Compound; Symmetry; System; Functional; Result; lab value
P7 Rb3; P41; -; HSE06; energy of formation -0.45 eV/atom; -
Cl3 Mn1 Tl1; Imma; -; r²SCAN+U+rVV10; "density 4.91 g/cm³; energy above competing phases 11 meV/atom"; Cl3 Mn1 Tl1 (phase not stated): density 4.74 g/cm³ (297 K, immersion in n-dodecane)
Cs1 O8 P2 Ru1; P-3c1; -; r²SCAN; energy of formation -2.00 eV/atom; -
Mn2 N1 O3 P1; Cm; -; r²SCAN+rVV10; net moment 0.00 μB/atom; -
Hg1 Sb2 Te5 Tl2; R3m; start: r²SCAN; G₀W₀@r²SCAN; "least direct gap by G0W0 from r2SCAN 0.89 eV; excess of the least direct gap over the band gap by G0W0 from r2SCAN 0.03 eV"; -
CsCl-type ZrCu; -; -; PBE; "largest atomic moment 0.20 μB; magnetisation 0.13 T; size of the spin polarisation at Fermi level 8 %; lead of parallel spins over the best other order 2 meV per magnetic atom"; -
P2 Si1 Tl2; Ibam; -; r²SCAN; energy of formation -0.04 eV/atom; -
Ba2 Ni3 O9 Sr2; C2; -; r²SCAN; net moment 0.00 μB/atom; -